## InAlSe3 in R32, no. 155
DFT (PBEsol) results
average volume per atom: 22.8 A^3/atom